Simulation summary

Calculations on Cu12GeZn3 (P4/mmm, #123) with r2SCAN yield an absorption of a small sphere in water (400 to 700 nm) of 27 μm²/μm³ and an absorption of a small sphere in water (700 to 1350 nm) of 1.4 μm²/μm³.

Calculations on AuCuNiZn (Pmmm, #47) with r2SCAN yield an absorption of a small sphere in water (400 to 700 nm) of 15 μm²/μm³ and an absorption of a small sphere in water (700 to 1350 nm) of 4.5 μm²/μm³.

Calculations on BaGa2Pt3 (P6/mmm, #191) with r2SCAN yield an absorption of a small sphere in water (400 to 700 nm) of 25 μm²/μm³ and an absorption of a small sphere in water (700 to 1350 nm) of 3.9 μm²/μm³.

Calculations on FeInPd6 (P4/mmm, #123) with r2SCAN yield an absorption of a small sphere in water (400 to 700 nm) of 14 μm²/μm³ and an absorption of a small sphere in water (700 to 1350 nm) of 3.8 μm²/μm³.

With r2SCAN, we obtain for IrTc3 (P6_3/mmc, #194) an absorption of a small sphere in water (400 to 700 nm) of 5.6 μm²/μm³ and an absorption of a small sphere in water (700 to 1350 nm) of 3.7 μm²/μm³.

Calculations on Ag3SnTe4 (I-42m, #121) with r²SCAN+rVV10 yield an absorption of a small sphere in water (400 to 700 nm) of 11 μm²/μm³ and an absorption of a small sphere in water (700 to 1350 nm) of 11 μm²/μm³.

With r2SCAN, we obtain for B2MoV (Amm2, #38) an absorption of a small sphere in water (400 to 700 nm) of 14 μm²/μm³ and an absorption of a small sphere in water (700 to 1350 nm) of 5.0 μm²/μm³.

With r2SCAN, we obtain for B2 YIr (Pm-3m) an absorption of a small sphere in water (400 to 700 nm) of 25 μm²/μm³ and an absorption of a small sphere in water (700 to 1350 nm) of 3.8 μm²/μm³.

Calculations on Ga3Al (Cmmm) with r2SCAN yield an absorption of a small sphere in water (400 to 700 nm) of 1.5 μm²/μm³ and an absorption of a small sphere in water (700 to 1350 nm) of 0.40 μm²/μm³.

Calculations on Hf6NO (P-31c, #163) with r2SCAN yield an absorption of a small sphere in water (400 to 700 nm) of 14 μm²/μm³ and an absorption of a small sphere in water (700 to 1350 nm) of 5.3 μm²/μm³.

With r2SCAN, we obtain for GaRuU (P-62m, #189) an absorption of a small sphere in water (400 to 700 nm) of 11 μm²/μm³ and an absorption of a small sphere in water (700 to 1350 nm) of 4.1 μm²/μm³.

With r2SCAN, we obtain for NRhTi2 (R-3m, #166) an absorption of a small sphere in water (400 to 700 nm) of 14 μm²/μm³ and an absorption of a small sphere in water (700 to 1350 nm) of 4.2 μm²/μm³.

Calculations on AuPt2Zn3 (P4/mmm, #123) with r2SCAN yield an absorption of a small sphere in water (400 to 700 nm) of 23 μm²/μm³ and an absorption of a small sphere in water (700 to 1350 nm) of 3.4 μm²/μm³.

With r2SCAN, we obtain for Ca5GaMg2Zn2 (P4/mbm, #127) an absorption of a small sphere in water (400 to 700 nm) of 32 μm²/μm³ and an absorption of a small sphere in water (700 to 1350 nm) of 5.6 μm²/μm³.

Calculations on Pt6Zn8Ga (R-3) with r2SCAN yield an absorption of a small sphere in water (400 to 700 nm) of 22 μm²/μm³ and an absorption of a small sphere in water (700 to 1350 nm) of 3.0 μm²/μm³.

With r2SCAN, we obtain for InMg2Pt (P4/mmm, #123) an absorption of a small sphere in water (400 to 700 nm) of 14 μm²/μm³ and an absorption of a small sphere in water (700 to 1350 nm) of 2.2 μm²/μm³.